zircon-type HfSiO4, nickel substitutional on hafnium (Ni_Hf), charge -1, spin 3/2, about Cs symmetry, nucleus: Si with 4 O at 1.62 Å, 2.82 Å from the atom with the most spin by r²SCAN on HSE06 geometries => net spin on the atom (in its Voronoi cell) -0.001 electrons
Si-I, sulfur–fluorine complex (S_Si–F_i), charge 0, spin 1/2, about Cs symmetry, nucleus: F with 1 Si at 1.62 Å, part of the defect, 3.24 Å from the atom with the most spin by PBEsol on HSE06 geometries (remark: probably depends on the cell's size; sensitive to the k-mesh) => net spin on the atom (in its Voronoi cell) 0.016 electrons
monoclinic HfO2 (#14), barium substitutional on hafnium (Ba_Hf), charge -1, spin 1/2, about C1 symmetry, nucleus: Hf with 7 O at 1.98 to 2.33 Å, 2.28 Å from the atom with the most spin by DD-PBE0 on HSE06 geometries (remark: this charge is never the stable one) => net spin on the atom (in its Voronoi cell) -0.012 electrons
4H-SiC, titanium–fluorine complex (Ti_Si–F_i), 4H polytype, charge 0, spin 1/2, on the quasi-cubic site of Si, about Cs symmetry, nucleus: C with 4 Si at 1.86 to 1.89 Å, 3.89 Å from the atom with the most spin, mean of 2 alike by r²SCAN on HSE06 geometries (remark: this charge is never the stable one) => net spin on the atom (in its Voronoi cell) 0.011 electrons
ordered Hf0.5Zr0.5O2 (#7), tungsten–hydrogen complex (W_Hf–H_i), polar orthorhombic phase, Hf and Zr in alternate (001) planes, charge -2, spin 1/2, about C1 symmetry, nucleus: Hf with 7 O at 2.03 to 2.31 Å, 3.83 Å from the atom with the most spin by r²SCAN on HSE06 geometries => net spin on the atom (in its Voronoi cell) 0.001 electrons
zinc blende GaP, palladium substitutional on gallium (Pd_Ga), charge 0, spin 3/2, about Td symmetry, nucleus: Ga with 4 P at 2.36 Å, 7.7 Å from the atom with the most spin, mean of 12 alike by r²SCAN on HSE06 geometries (remark: the ground state is unsure) => net spin on the atom (in its Voronoi cell) 0.005 electrons
A-La2O3, aluminum–vacancy complex (Al_La–V_O), charge -2, spin 1, on the O site with 4 La at a mean 2.39 Å, about C1 symmetry, nucleus: La with 6 O at 2.35 to 2.84 Å, 3.83 Å from the atom with the most spin by PBEsol on HSE06 geometries (remark: the ground state is unsure; probably depends on the cell's size) => net spin on the atom (in its Voronoi cell) 0.129 electrons
wurtzite AlN (#186), zirconium–vacancy complex (Zr_Al–V_Al), charge -1, spin 1/2, about C1 symmetry, nucleus: Al with 4 N at 1.87 to 1.89 Å, 1.87 Å from the atom with the most spin by HSE06 => net spin on the atom (in its Voronoi cell) 0.002 electrons, net s spin on the atom (in its PAW sphere) -0.003 electrons, net p spin on the atom (in its PAW sphere) -0.005 electrons, net d spin on the atom (in its PAW sphere) 0.005 electrons
O4 Si1 Zr1 (#141), fluorine–lanthanum complex (F_O–La_Zr), charge +1, spin 1/2, about C1 symmetry, nucleus: Si with 4 O at 1.61 to 1.66 Å, 2.87 Å from the atom with the most spin by HSE06 (remark: the defect's images may have set the spin's place) => net spin on the atom (in its Voronoi cell) -0.004 electrons, net s spin on the atom (in its PAW sphere) -0.002 electrons, net p spin on the atom (in its PAW sphere) -0.003 electrons
rutile GeO2 (#136), chromium substitutional on germanium (Cr_Ge), charge +1, spin 1/2, about D2h symmetry, nucleus: Cr with 6 O at 1.84 to 1.88 Å, part of the defect and with the most spin by DD-PBE0 on HSE06 geometries => net spin on the atom (in its Voronoi cell) 1.285 electrons
monoclinic ZrO2, fluorine–hafnium complex (F_O–Hf_Zr), charge 0, spin 1/2, on the O site with 3 Zr at a mean 2.09 Å, about C1 symmetry, nucleus: Zr with 6 O at 2.12 to 2.26 Å and 1 F at 2.23 Å, with the most spin by HSE06 => net spin on the atom (in its Voronoi cell) 0.404 electrons, net s spin on the atom (in its PAW sphere) 0.031 electrons, net p spin on the atom (in its PAW sphere) -0.001 electrons, net d spin on the atom (in its PAW sphere) 0.307 electrons, net f spin on the atom (in its PAW sphere) 0.001 electrons
ZB GaAs, palladium substitutional on gallium (Pd_Ga), charge -1, spin 1, about C3v symmetry, nucleus: Ga with 4 As at 2.41 to 2.47 Å, 3.95 Å from the atom with the most spin, mean of 3 alike by PBEsol on HSE06 geometries (remark: the ground state is unsure; sensitive to the k-mesh) => net spin on the atom (in its Voronoi cell) 0.014 electrons
monoclinic Ga2O3, selenium substitutional on oxygen (Se_O), charge +3, spin 1/2, on the O site with 3 Ga at a mean 1.91 Å, about C1 symmetry, nucleus: Ga with 4 O at 1.81 to 1.89 Å, 3.1 Å from the atom with the most spin by r²SCAN on HSE06 geometries (remark: this charge is never the stable one) => net spin on the atom (in its Voronoi cell) -0.002 electrons
sapphire (Al2O3), hafnium–silicon complex (Hf_Al–Si_Al), charge -1, spin 1/2, about C3 symmetry, nucleus: Hf with 6 O at 1.99 to 2.22 Å, part of the defect, 2.66 Å from the atom with the most spin by DD-PBE0 on HSE06 geometries (remark: this charge is never the stable one) => net spin on the atom (in its Voronoi cell) 0.042 electrons
cubic Y2O3, silicon–vacancy complex (Si_Y–V_Y), charge -1, spin 1/2, on the Y site with 6 O at a mean 2.28 Å and the Y site with 6 O at a mean 2.28 Å, about C1 symmetry, nucleus: Y with 6 O at 2.24 to 2.35 Å, 5.32 Å from the atom with the most spin by r²SCAN on HSE06 geometries (remark: this charge is never the stable one) => net spin on the atom (in its Voronoi cell) 0.001 electrons
InGaZnO4 (IGZO) (No. 10), technetium on the gallium site, Ga and Zn ordered in rows, charge +1, spin 3/2, about Cs symmetry, nucleus: In with 6 O at 2.13 to 2.23 Å, 3.66 Å from the atom with the most spin, mean of 2 alike by PBEsol on HSE06 geometries => net spin on the atom (in its Voronoi cell) 0.007 electrons